In2NAs (No. 160) (ε_biaxial = -2%, strain plane (0001) in the ordered-cell basis) was studied in r2SCAN, where its electronic DOS in a window of about ±0.4 eV centered on the Fermi energy equals 0.154 states/eV per atom.

A two-dimensional (2D) nanosheet of InGaSSe (No. 156) (number of layers: 4) was studied in PBE+D3, where its average electron effective mass equals 0.17 m0.

Within PBEsol+D3, a (110)-oriented SnGeO4 surface (No. 109) (t_film = 9.4 Å) is found to have an ionization potential of 7.97 eV.

A Te-on-As substitution (Te_As) (site 3 of 4) in Ga5As4Sb (No. 8) (substituted fraction x = 1/12) was studied in r2SCAN (remark: doubtful: it includes the strain energy of another functional's geometry), where its ΔE_sub equals 1.10 eV.

Within PBEsol, the (001) surface of FeNi2 (P2/m) (18.1 Å film) is found to have a surface energy of 2.49 J m⁻².

Cs3CuS (No. 194) was studied in PBEsol, where its average electron effective mass equals 0.56 m0.

Within PBEsol, SnGe7C4 (No. 156) (remark: doubtful) is found to have an electronic DOS in a window of about ±0.4 eV centered on the Fermi energy of 0.164 states/eV per atom.

Zr4Se3S5 (No. 1) was studied in PET-MAD-S 1.6 (machine-learned potential), where its compression modulus equals 81 GPa.

dibismuth tritelluride (Bi2Te3) (No. 166) was studied in r2SCAN+rVV10, where its hole eff. mass (directional harmonic avg.) equals 0.157 m0. Experimentally, it has a hole mass of 0.21 m_e (300 K).

Within r2SCAN+rVV10, the (11-20) surface of GaAlN2 (P3m1) (7.9 Å film) (remark: doubtful: it includes the strain energy of another functional's geometry) is found to have a surface energy of 2.38 J m⁻².

Within LDA, a two-dimensional (2D) nanosheet of diyttrium triselenide (Y2Se3) (No. 166) (1-layer slab) is found to have a calculated bandgap of 1.89 eV.

Within optB86b-vdW, scheelite-type barium tungsten oxide (No. 88) (remark: doubtful: it includes the strain energy of another functional's geometry) is found to have an E_form of -2.82 eV per atom. Measurements on it find a formation enthalpy of -1703 kJ/mol (298 K).